Calculated properties

Calculations on I in place of one Ni atom 3.4 Å below the ferromagnetic Ni(100) surface with RPBE on rescaled rev-vdW-DF2 geometries (remark: the same calculation in rev-vdW-DF2 missed its lab check on pure metals) yield an energy to replace nickel with iodine, using ferromagnetic solid nickel and gas-phase HI minus ½ H2 as reservoirs of 2.68 eV and an E_seg (vs. equivalent site 5.2 Å deep, negative when this site is preferred) of 0.01 eV.

Calculations on a complex of a Li-for-Al substitution and a Sc-for-Al substitution in wurtzite aluminum nitride (charge +1, spin 3/2, about Cs symmetry, nucleus: Al with 4 N at 1.87 to 1.89 Å, 5.1 Å from the atom with the most spin, mean of 2 alike) with DD-PBE0 on HSE06 geometries yield an e²qQ/h of ²⁷Al of 3.73 MHz and a ∫(ρ↑ − ρ↓) dV over the atom's Voronoi cell of -0.004 electrons.

Calculations on the reaction Si-CH3 + H2S → Si-SH + CH4 of one molecule with one Si-CH3 bond in porous OSG (SiCOH) network of composition Si27C18O45H54 with three Si atoms for every two methyl groups (lowest of all such bonds tested) with r2SCAN on r2SCAN+rVV10 geometries (remark: barely checked against measurements; the glass is a bond-switching model; probably about 0.2 eV too low, to judge by coupled cluster on molecules) yield an energy of the transition state with respect to the separated reactants (free molecule and glass) of 2.30 eV.

With transition-state theory on RPBE//r2SCAN+rVV10, we obtain for the reaction O-SnMe(NMe2)2* + O3 → O-Sn(NMe2)2(OOOMe)* (oxidant's insertion; following O-H* + SnMe(NMe2)3 → O-SnMe(NMe2)2* + HNMe2; the grafted Sn is bonded to one O of the surface) on α-cristobalite SiO2(101) with 4.9 single Si-OH groups per nm² (lateral cell area of 1.63 nm²) (remark: not checked against measurements; a spin crossing wasn't calculated; a structure isn't fully relaxed; its electronic state is in doubt; one determinant describes ozone poorly) a log rate (base 10, s⁻¹ per free site) with the gas at 1 Torr as the initial state, at 100 °C of -9.4, a log rate (base 10, s⁻¹ per free site) with the gas at 1 Torr as the initial state, at 200 °C of -7.1, a log rate (base 10, s⁻¹ per free site) with the gas at 1 Torr as the initial state, at 300 °C of -5.6 and a log rate (base 10, s⁻¹ per free site) with the gas at 1 Torr as the initial state, at 400 °C of -4.4.

With G0W0@ωB97X-D3(BJ)//ωB97X-D3(BJ), we obtain for gaseous Zr(tBu)Cl3 (name: (tert-butyl)trichlorozirconium) (remark: not checked against measurements) a binding energy of occupied level 1, counted from the highest, with levels of like energy grouped of 9.1 eV, a binding energy of occupied level 2, counted from the highest, with levels of like energy grouped of 11.7 eV, a binding energy of occupied level 3, counted from the highest, with levels of like energy grouped of 11.9 eV, a binding energy of occupied level 4, counted from the highest, with levels of like energy grouped of 12.3 eV, a binding energy of occupied level 5, counted from the highest, with levels of like energy grouped of 12.4 eV and a binding energy of occupied level 6, counted from the highest, with levels of like energy grouped of 13.1 eV.

Calculations on a complex of substitutional Ge and substitutional Te in diamond cubic silicon (spin state with total moment 0 μB for defect charge +2 and 1 μB for defect charge +1) with r²SCAN yield a generalized coordinate change ΔQ, charge states +2/+1 of 0.42 amu^½ Å and a max. atomic displacement, +2/+1 of 0.03 Å.

With DD-PBE0 on HSE06 geometries, we obtain for a Nb-for-Si substitution in zinc-blende Si0.5Ge0.5 (F-43m) (an ordered alloy, charge -1, spin 1, about Td symmetry, nucleus: Si with 4 Ge at 2.40 Å, 6.79 Å from the atom with the most spin, mean of 12 alike, the lower in isotropic coupling's size of 2 such) a ∫(ρ↑ − ρ↓) dV over the atom's Voronoi cell of 0.001 electrons.

Calculations on the reaction (CH3)2NNH2* → CH3N(CH2)NH2* + H* on Mo(110) precovered with 5.3 Br per nm² (1.12 nm² cell) with r2SCAN+rVV10//rev-vdW-DF2 (remark: the same calculation in rev-vdW-DF2 missed its lab check on clean surfaces' barriers) yield an activation energy (Ea) relative to the adsorbed reactant state of 0.52 eV and a ΔEa,app (covered − clean), with gas-phase reference states of 0.74 eV.

Calculations on CH3CH2I* → C2H5* + I* on Ru(0001) precovered with 1.3 cod nm⁻² (1.59 nm² cell, cod: 1,5-cyclooctadiene) with rev-vdW-DF2 (remark: not checked against measurements) yield a ΔrE for separately adsorbed species of -1.56 eV.

With r²SCAN, we obtain for an In atom (bonded to 5 O; 3.91 Å from the defect) at an O vacancy holding two H (charge 0; as two H on metals; the missing O was bonded to 1 In, 1 Ga and 1 Zn; nearest metals Ga at 1.8 Å, Zn at 1.9 Å, In at 2.2 Å, Ga at 3.2 Å and Ga at 3.5 Å) in amorphous 3:2:1 indium-gallium-zinc oxide (remark: not checked against measurements; a learned potential made the glass; with the core hole its sign may differ) an In 1s XPS binding energy shift (initial-state approximation) referenced to the mean of all In sites in the defect-free film of 0.35 eV and an initial-state ΔBE(In 1s) vs. the same atom without the defect of 0.23 eV.

With r2SCAN molecular dynamics, we obtain for the Te primary knock-on atom (PKA) in antimony telluride (tetradymite, 6 × Sb coordination, 140-atom box at 0 K, r2SCAN+rVV10 equilibrium lattice, recoil about 3° off [11-20] and 45° off a bond, impact parameter 0.2 Å to the Te atom 4.3 Å downstream, one 22.6 eV trajectory) a kinetic energy of the primary knock-on atom at 882.11 fs of 0.13 eV and a kinetic energy of the primary knock-on atom at 1324.61 fs of 0.04 eV.

Calculations on a complex of a Mg-for-Al substitution and a Zr-for-Al substitution in α-alumina (R-3c) (charge -1, spin 1/2, about C1 symmetry, nucleus: O with 3 Al at 1.82 to 1.94 Å and 1 Zr at 2.09 Å, 2.09 Å from the atom with the most spin) with r2SCAN on HSE06 geometries (remark: in a test radical the isotropic part was over 25% off the all-electron value) yield a Fermi contact hyperfine coupling a_iso of ¹⁷O of -3.66 MHz and a ¹⁷O anisotropic hfi parameter (A∥ − a)/2 of -5.21 MHz.

With r²SCAN, we obtain for an O atom (bonded to 2 In and 2 Zn; 3.22 Å from the defect) (the lower in coupling of 2 such) at an O vacancy holding two H (charge 0; as two H on metals; the missing O was bonded to 2 In and 1 Zn; nearest metals Zn at 2.0 Å, In at 2.1 Å, Zn at 2.9 Å, In at 3.1 Å and Zn at 3.4 Å) in amorphous 2:1:2 indium-gallium-zinc oxide (remark: such values missed their lab check; a learned potential made the glass; includes a lasting rearrangement of the glass) a ¹⁷O quadrupole coupling constant (C_Q) of 3.20 MHz and a ηQ of 0.03.

Calculations on a surface Zr atom (bonded to 4 O and 2 F, and to Cl of the adsorbate; 0.9 Å below the adsorbate-free surface's top heavy atom) beside reacted SiMe3Cl (split into C3H9Si (on O) and Cl (on Zr)) on fluorinated monoclinic ZrO2(001) surface with 7.5 bridging F atoms per nm² (coverage = 0.93/nm2) with PBEsol ΔSCF on r2SCAN+rVV10 geometries (remark: its lab check passed, but had no case like this; other products may be lower; less sure for a transition metal in a compound) yield a Zr 3d5/2 relative binding energy (substrate line set to zero) of 0.40 eV.

Calculations on a Fe-for-Ga substitution in monoclinic gallium oxide (charge -1, spin 2, on the Ga site with 6 O at a mean 2.00 Å, about Cs symmetry, nucleus: Ga with 6 O at 1.95 to 2.10 Å, 3.11 Å from the atom with the most spin, mean of 2 alike) with DD-PBE0 on HSE06 geometries (remark: the isotropic part lacks core polarization) yield a gallium-69 contact hyperfine constant of 2.76 MHz and a ⁶⁹Ga anisotropic hyperfine parameter b (A∥ = a + 2b) of 0.60 MHz.

Calculations on the second transition state in the aqueous cleavage of the Si-O bond of Si(OSiH3)2(O⁻)-OSiH3 (a cluster model of SiO2 in an alkali) by HF (3 further explicit waters, etchant at 1 mol/L, associative path; at this point: Si-O breaks) with ωB97M-V/SMD//B3LYP-D4 yield a WBI(Si–O_leaving) of 0.17, a q_IAO(central Si) of 1.95 e and an intrinsic atomic orbital (IAO) charge of the departing oxygen of -1.03 e.

Calculations on polar orthorhombic (Pca21) ZrO2 with Sn on 6.25% of the cation sites (Zr30Sn2O64 SQS supercell, one configuration, matched to the polar phase's (111) plane at +2% biaxial strain, own lowest-energy orientation) with r²SCAN (remark: not checked against measurements) yield a shortest cell edge in the pseudocubic setting of 5.103 Å, a bpc (apc ≤ bpc ≤ cpc) of 5.126 Å and a longest pseudocubic axis of 5.361 Å.

Calculations on Mg on Si's site next to a vacancy of Si in 4H-SiC (P63mc) (on the quasi-cubic site of Si and the quasi-cubic site of Si, net spin 0 μB at charge 0 and 1 μB at charge -1, in a metastable form at charge 0) with HSE06 + one-dimensional multiphonon theory (remark: the same atoms are lower as another defect; may be a broken-symmetry spin state; from an extrapolated curve; near or past the s-wave limit, so it only shows fast capture; depends on where the coupling is taken; such values missed their lab check badly, and real capture can be far faster) yield a hole capture cross section by direct multiphonon emission at room temperature for the defect in charge state -1 of 1.2e-13 cm², a hole capture cross section by direct multiphonon emission at 150 K for the defect in charge state -1 of 2.1e-13 cm², a hole capture cross section by direct multiphonon emission at 450 K for the defect in charge state -1 of 1e-13 cm², a nonradiative hole capture coefficient at room temperature, direct multiphonon emission, for a centre initially in charge state -1 of 1.1e-06 cm³/s and a thermal activation energy of σp near 300 K, hole capture by the defect in charge state -1 of -0.02 eV.

With HSE06+D3(BJ), we obtain for H at an interstitial site near the interface between the WSe2 monolayer and its amorphous Al2O3 overlayer (4.8 Å into the amorphous Al2O3 from interface 1, bonded to 1 O at charge +1, bonded to 2 Al at charge -1, Fermi level at the VBM of monolayer WSe2, against H2 molecules) (remark: one site in one model; includes a wider rearrangement of the stack; its depth differs with its charge; not checked against measurements) a ΔEf, charge state -1 of 2.31 eV.

With GGA-PBEsol, we obtain for B solute diffusion along the fcc-Ir Σ7 (321)/[-111] symmetric tilt GB (remark: the same calculation in r2SCAN missed its lab check) an energy of substitutional B relative to the lowest-energy B configuration there of 1.08 eV and an interstitial boron energy relative to the most stable boron state there of 0.00 eV.

Calculations on an O atom (bonded to 1 In, 1 Ga and 2 Zn; 3.25 Å from the defect) at an O vacancy holding one H (charge +1; as H on metal; the missing O was bonded to 1 In and 3 Zn; nearest metals Zn at 1.8 Å, Zn at 1.8 Å, Zn at 2.0 Å, In at 2.4 Å and Ga at 3.6 Å) in amorphous In-Ga-Zn oxide (In:Ga:Zn = 1:1:4) with LAK on r2SCAN geometries (remark: such values missed their lab check; a learned potential made the glass) yield a ¹⁷O quadrupole coupling constant (C_Q) of 2.64 MHz.

With ωB97M-V//ωB97X-D3(BJ), we obtain for gaseous Mo(EtCp)2 (name: bis(ethylcyclopentadienyl)molybdenum) an adiabatic electron affinity of 0.47 eV.

Calculations on the gas-phase ion-pair formation e⁻ + CrO2(OiPr)2 → CrO2(OiPr)⁻ + OiPr⁺ (rearranged) + e⁻ with B2GP-PLYP-D3(BJ)//ωB97X-D3(BJ) (remark: not checked against measurements; the double hybrid and the other functionals disagree) yield a thermochemical onset at 0 K of 7.96 eV.

Calculations on an O atom (bonded to 3 Ga; to 3 Ga and 1 Zn without the defect; 3.18 Å from the defect) at interstitial H (charge -1; as a hydroxyl; nearest metals Ga at 2.4 Å, Ga at 2.5 Å, Ga at 2.6 Å, Ga at 3.1 Å and Ga at 3.2 Å) in amorphous Ga-Zn oxide (Ga:Zn = 5:1) with HSE06 on r2SCAN geometries (remark: such values missed their lab check; a learned potential made the glass; metals trap two of the electrons; includes a lasting rearrangement of the glass) yield a ¹⁷O quadrupole coupling constant (C_Q) of 4.68 MHz.